crystal; system; theory; remark; result
clean copper (100) surface; ordered monolayer of the phosphonic acid C10H6F17O3P (R-PO(OH)2 → RPO3H* + ½ H2, R = 1H,1H,2H,2H-perfluorodecyl), 2.63 × 10¹⁴ molecules/cm², 1 per cell; rev-vdW-DF2; "this kind of calculation missed its lab check; such changes were mostly too negative"; coating-induced work function change 0.27 eV
bare (0001)-oriented α-Al2O3 substrate; ordered monolayer of the thiol C11H22S (R-SH → RS* + H*, R = undec-10-enyl, H* on a surface anion), 3.41 × 10¹⁴ molecules/cm², 2 per cell; rev-vdW-DF2; "this kind of calculation missed its lab check; such changes were mostly too negative"; work function change upon coating (vacuum level shift, no band bending) 1.30 eV
adsorbate-free TiN(100); ordered monolayer of the thiol C8H18S (R-SH → RS* + ½ H2, R = octyl), 3.74 × 10¹⁴ molecules/cm², 1 per cell; BEEF-vdW on rev-vdW-DF2 geometries; "this kind of calculation missed its lab check; such changes were mostly too negative"; coating-induced work function change 1.47 eV
pristine m-HfO2(-111); ordered monolayer of the thiol C8H18S (R-SH → RS* + H*, R = octyl, H* on a surface anion), 4.58 × 10¹⁴ molecules/cm², 2 per cell; optB88-vdW on rev-vdW-DF2 geometries; "this kind of calculation missed its lab check; such changes were mostly too negative; protons moved, so the layer isn't quite the equation's product"; work function change upon coating (vacuum level shift, no band bending) -0.72 eV
clean tungsten (110) surface; ordered monolayer of the phosphonic acid C10H6F17O3P (R-PO(OH)2 → RPO3* + H2, R = 1H,1H,2H,2H-perfluorodecyl), 2.83 × 10¹⁴ molecules/cm², 1 per cell; r2SCAN+rVV10 on rev-vdW-DF2 geometries; "this kind of calculation missed its lab check; such changes were mostly too negative"; coating-induced work function change -0.82 eV
clean ruthenium (0001) surface; ordered monolayer of the alkyne C14H26 (R-C≡CH → RCC* + ½ H2, R = dodecyl), 3.97 × 10¹⁴ molecules/cm², 1 per cell; BEEF-vdW on rev-vdW-DF2 geometries; "this kind of calculation missed its lab check; such changes were mostly too negative"; coating-induced work function change -1.13 eV
clean molybdenum (110) surface; ordered monolayer of the phosphonic acid C6H7O3P (R-PO(OH)2 → RPO3H* + ½ H2, R = phenyl), 4.09 × 10¹⁴ molecules/cm², 2 per cell; BEEF-vdW on rev-vdW-DF2 geometries; "this kind of calculation missed its lab check; such changes were mostly too negative"; coating-induced work function change -2.50 eV
hydroxylated (0001) surface of α-quartz SiO2 (geminal silanols, 9.7 OH/nm²); ordered monolayer of the aminosilane C22H49NSi (O-H* + R-SiMe2(NMe2) → O-SiMe2R* + HNMe2, R = octadecyl), 3.25 × 10¹⁴ molecules/cm², 2 per cell; rev-vdW-DF2; "this kind of calculation missed its lab check; such changes were mostly too negative"; work function change upon coating (vacuum level shift, no band bending) -1.24 eV
bare rutile TiO2(110); ordered monolayer of the thiol C4H10S (R-SH → RS* + H*, R = butyl, H* on a surface anion), 5.23 × 10¹⁴ molecules/cm², 2 per cell; r2SCAN+rVV10 on rev-vdW-DF2 geometries; "this kind of calculation missed its lab check; sensitive to the slab's thickness; such changes were mostly too negative; not every molecule is bonded to the surface; protons moved, so the layer isn't quite the equation's product"; work function change upon coating (vacuum level shift, no band bending) -0.91 eV
clean cobalt (0001) surface; ordered monolayer of the alkyne C14H26 (R-C≡CH → RCC* + ½ H2, R = dodecyl), 5.44 × 10¹⁴ molecules/cm², 2 per cell; optB88-vdW on rev-vdW-DF2 geometries; "this kind of calculation missed its lab check; such changes were mostly too negative; noisy by about 0.05 eV"; coating-induced work function change -1.41 eV
adsorbate-free Cu2O(111); ordered monolayer of the thiol C12H23F3S (R-SH → RS* + H*, R = 12,12,12-trifluorododecyl, H* on a surface anion), 3.23 × 10¹⁴ molecules/cm², 1 per cell; optB88-vdW on rev-vdW-DF2 geometries; "this kind of calculation missed its lab check; such changes were mostly too negative; a non-stoichiometric surface may be more stable; includes a rearrangement of the surface"; work function change upon coating (vacuum level shift, no band bending) -0.53 eV
pristine m-WO3(001); ordered monolayer of the amine C4H11N (R-NH2 → RNH2*, R = butyl), 3.69 × 10¹⁴ molecules/cm², 2 per cell; optB88-vdW on rev-vdW-DF2 geometries; "this kind of calculation missed its lab check; such changes were mostly too negative"; work function change upon coating (vacuum level shift, no band bending) -2.14 eV